DFT results

| Compound | Space group | Method | Result |
|---|---|---|---|
| ZnSb2 | #14 | r²SCAN with spin–orbit coupling | valence-band spin splitting 0.00 meV; k-linear spin-splitting coefficient of the valence band 0.00 eV Å; spin splitting of the conduction band 0.00 meV; conduction-band spin-splitting coefficient α 0.00 eV Å |
| TlAtO3 | R3m | r²SCAN with spin–orbit coupling | valence-band spin splitting 650 meV; k-linear spin-splitting coefficient of the valence band 2.3 eV Å; spin splitting of the conduction band 1000 meV; conduction-band spin-splitting coefficient α 4.0 eV Å |
| Sn2As2Se5 | #164 | r²SCAN with spin–orbit coupling | valence-band spin splitting 0.00 meV; k-linear spin-splitting coefficient of the valence band 0.00 eV Å; spin splitting of the conduction band 0.00 meV; conduction-band spin-splitting coefficient α 0.00 eV Å |
| AgVTeO5 | P21/c | r²SCAN with spin–orbit coupling | valence-band spin splitting 0.00 meV; k-linear spin-splitting coefficient of the valence band 0.00 eV Å; spin splitting of the conduction band 0.00 meV; conduction-band spin-splitting coefficient α 0.00 eV Å |
| Y(SeH)Se | #31 | r²SCAN with spin–orbit coupling | valence-band spin splitting 0.00 meV; spin splitting of the conduction band 1 meV |
| NaAgSe | P4/nmm | r²SCAN with spin–orbit coupling | valence-band spin splitting 0.00 meV; k-linear spin-splitting coefficient of the valence band 0.00 eV Å; spin splitting of the conduction band 0.00 meV; conduction-band spin-splitting coefficient α 0.00 eV Å |
| ordered SrTe0.5Se2.5 | #18 | r²SCAN with spin–orbit coupling | valence-band spin splitting 5 meV; spin splitting of the conduction band 23 meV; conduction-band spin-splitting coefficient α 0.19 eV Å |
| LiAgCeBr6 | #163 | r²SCAN with spin–orbit coupling | valence-band spin splitting 0.00 meV; k-linear spin-splitting coefficient of the valence band 0.00 eV Å; spin splitting of the conduction band 0.00 meV; conduction-band spin-splitting coefficient α 0.00 eV Å |